First-principles data

Q: What does r²SCAN give for TlBa2YO5 (Cmc21)?
A: The m*_DOS (electrons) is 0.39 mₑ, the CB effective density of states at 300 K is 6.2e+18 per cm³, the ΔE to next CB is 0.87 eV, the effective mass of holes is 5.4 mₑ, the valence band DOS mass is 4.6 mₑ and the effective density of states for holes at T = 300 K is 2.5e+20 per cm³.

Task: estimate the r²SCAN result for tetragonal La2In3 (P4/mbm, tetragonal).
Answer: modulus of elasticity in shear 26.7 GPa, Young's modulus E 68.7 GPa, Poisson coefficient 0.29, ρ_calc 6.82 g/cc, K 52.9 GPa and A^U 0.93

Task: estimate the r2SCAN+U+rVV10 result for trigonal NaCaMnBr6 (P312, trigonal).
Answer: Bader partial charge averaged over Na sites 0.88 e, Bader partial charge averaged over Ca sites 1.55 e, Bader partial charge averaged over Mn sites 1.43 e and Bader partial charge averaged over Br sites -0.64 e

Q: What does r2SCAN+rVV10 shifted to the HSE06 gap give for trigonal Nb3Br7Cl (P3m1, trigonal)?
A: The real part of the refractive index at 589 nm with the electric field perpendicular to c is 2.30 and the refractive index along the c axis at 589 nm is 2.33.

Q: What does r²SCAN give for Sc2ZrSnB (P4/mmm)?
A: The modulus of elasticity in shear is 79.9 GPa, the Young's modulus E is 189 GPa, the Poisson coefficient is 0.18, the ρ_calc is 5.18 g/cc, the K is 99.9 GPa and the A^U is 0.17.

Q: What does r²SCAN give for cubic Sc4IrZn (F-43m, cubic)?
A: The theoretical energy band gap is 0.0 eV.

Q: What does r²SCAN give for TaFe5 (F-43m)?
A: The ε″ (interband, 3 eV) is 18 and the ε″ (interband, 5 eV) is 9.3.

Q: What does r2SCAN+rVV10 give for monoclinic Ba3Ni2Sb4 (C2/m, monoclinic)?
A: The CIELAB lightness L* is 64, the CIE 1976 a* coordinate is -1, the yellowness (b*) is 0.00 and the colour coordinate C* (CIELAB) is 1.

Q: What does r²SCAN give for monoclinic La7Y5Nb4O28 (Pm, monoclinic)?
A: The me* is 1.80 mₑ.

Q: What does r²SCAN give for triclinic K8(H6TeO6)(P8O24)·2H2O (P-1, triclinic)?
A: The Bader partial charge averaged over K sites is 0.89 e, the Bader partial charge averaged over H sites is 0.63 e, the Bader partial charge averaged over P sites is 3.85 e, the Bader partial charge averaged over Te sites is 3.48 e and the Bader partial charge averaged over O sites is -1.49 e.

Q: What does r²SCAN give for tetragonal NiPt5Ag2 (I4/mmm, tetragonal)?
A: The reflectance (λ = 450 nm) is 64 %, the reflectance (λ = 550 nm) is 68 %, the reflectance (λ = 633 nm) is 72 % and the reflectance (λ = 650 nm) is 72 %.

Q: What does r2SCAN+rVV10 give for monoclinic Rb3CePu2Se6 (C2/m, monoclinic)?
A: The me* is 18.00 mₑ.